Q: What does r2SCAN give for Hf₂IrAu₃ (P4mm)?
A: The ε_2^inter(0.5 eV) is 27, the ε_2^inter(0.75 eV) is 16, the ε_2^inter(1 eV) is 13, the ε_2^inter(1.25 eV) is 14, the ε_2^inter(1.5 eV) is 12 and the ε_2^inter(2 eV) is 15.

Q: What does r2SCAN give for MnFePt₆ (P4/mmm)?
A: The ε_2^inter(0.5 eV) is 48, the ε_2^inter(0.75 eV) is 47, the ε_2^inter(1 eV) is 40, the ε_2^inter(1.25 eV) is 37, the ε_2^inter(1.5 eV) is 37 and the ε_2^inter(2 eV) is 31.

Q: What does r2SCAN give for HfCu₆Zn₆ (Immm)?
A: The ε_2^inter(3 eV) is 9.2 and the ε_2^inter(5 eV) is 6.8.

Task: estimate the r2SCAN result for PdAg (Pmmn).
Answer: ε_2^inter(0.5 eV) 37, ε_2^inter(0.75 eV) 26, ε_2^inter(1 eV) 24, ε_2^inter(1.25 eV) 24, ε_2^inter(1.5 eV) 22 and ε_2^inter(2 eV) 17

Task: estimate the r2SCAN result for RhPtZnAl (P4mm).
Answer: ε_2^inter(3 eV) 9.8 and ε_2^inter(5 eV) 5.6

Task: estimate the r2SCAN result for Pt₃AgGa₂ (P4/mmm).
Answer: ε_2^inter(3 eV) 13 and ε_2^inter(5 eV) 5.9

Task: estimate the r2SCAN+rVV10 result for ScP2S6 (R3).
Answer: ε_2^inter(3 eV) 1.7 and ε_2^inter(5 eV) 8.7

Task: estimate the r2SCAN+rVV10 result for In₂TeCl (Pmmn).
Answer: ε_2^inter(3 eV) 10 and ε_2^inter(5 eV) 7.0

Task: estimate the r2SCAN result for AgGa₄Sn (C2/m).
Answer: ε_2^inter(3 eV) 9.8 and ε_2^inter(5 eV) 3.0

Q: What does r2SCAN give for ZrPdSi (P2₁/m)?
A: The ε_2^inter(3 eV) is 16 and the ε_2^inter(5 eV) is 8.4.

Q: What does r2SCAN give for TiTaN (Pnma)?
A: The ε_2^inter(3 eV) is 14 and the ε_2^inter(5 eV) is 8.9.

Q: What does r2SCAN give for Mg₅ZnIn (P4/mmm)?
A: The ε_2^inter(3 eV) is 6.3 and the ε_2^inter(5 eV) is 1.1.

Task: estimate the r2SCAN result for BaCuIn₃ (I4mm).
Answer: ε_2^inter(0.5 eV) 31, ε_2^inter(0.75 eV) 23, ε_2^inter(1 eV) 23, ε_2^inter(1.25 eV) 23, ε_2^inter(1.5 eV) 23 and ε_2^inter(2 eV) 15

Q: What does r2SCAN give for CaAg₁₁Zn (C2/m)?
A: The ε_2^inter(0.5 eV) is 95, the ε_2^inter(0.75 eV) is 56, the ε_2^inter(1 eV) is 35, the ε_2^inter(1.25 eV) is 19, the ε_2^inter(1.5 eV) is 11 and the ε_2^inter(2 eV) is 5.0.

Task: estimate the r2SCAN result for D022 TaAl₃.
Answer: ε_2^inter(3 eV) 34 and ε_2^inter(5 eV) 13

Q: What does r2SCAN give for InSe (I4/mmm)?
A: The ε_2^inter(3 eV) is 20 and the ε_2^inter(5 eV) is 7.5.

Q: What does r2SCAN give for Sc2Pt3Al (R-3m)?
A: The ε_2^inter(3 eV) is 16 and the ε_2^inter(5 eV) is 6.3.

Q: What does r2SCAN give for Au₈Zn₂Al (C2/m)?
A: The ε_2^inter(0.5 eV) is 102, the ε_2^inter(0.75 eV) is 54, the ε_2^inter(1 eV) is 37, the ε_2^inter(1.25 eV) is 28, the ε_2^inter(1.5 eV) is 21 and the ε_2^inter(2 eV) is 13.

Task: estimate the r2SCAN result for ScZrGe₂ (Amm2).
Answer: ε_2^inter(0.5 eV) 29, ε_2^inter(0.75 eV) 25, ε_2^inter(1 eV) 24, ε_2^inter(1.25 eV) 25, ε_2^inter(1.5 eV) 20 and ε_2^inter(2 eV) 18

Q: What does r2SCAN give for BaScMgPt₂ (I4̄m2)?
A: The ε_2^inter(3 eV) is 9.1 and the ε_2^inter(5 eV) is 6.5.

Task: estimate the r2SCAN result for BaPd₃Zn₉ (C2/m).
Answer: ε_2^inter(0.5 eV) 128, ε_2^inter(0.75 eV) 84, ε_2^inter(1 eV) 45, ε_2^inter(1.25 eV) 26, ε_2^inter(1.5 eV) 18 and ε_2^inter(2 eV) 14

Task: estimate the r2SCAN result for Mg₈AuGa₂ (C2/m).
Answer: ε_2^inter(0.5 eV) 71, ε_2^inter(0.75 eV) 42, ε_2^inter(1 eV) 40, ε_2^inter(1.25 eV) 52, ε_2^inter(1.5 eV) 51 and ε_2^inter(2 eV) 31

Task: estimate the r2SCAN result for Y₂PtSe (Cmcm).
Answer: ε_2^inter(3 eV) 7.7 and ε_2^inter(5 eV) 8.4

Task: estimate the r2SCAN result for hexagonal Laves phase MgIr₂.
Answer: ε_2^inter(3 eV) 15 and ε_2^inter(5 eV) 7.3